Calculations on the (321) twin boundary in rutile SnO2 with r2SCAN yield a closest O-O contact distance of 2.49 Å, a shortest oxygen-tin distance of 2.02 Å and a closest Sn-Sn contact distance of 3.16 Å.
With rev-vdW-DF2, we obtain for RuO2 [P42/mnm] (remark: open d shells are described poorly without a U) a shortest O-O interatomic distance of 2.469 Å, a shortest oxygen-ruthenium distance of 1.944 Å and a shortest Ru-Ru interatomic distance of 3.117 Å.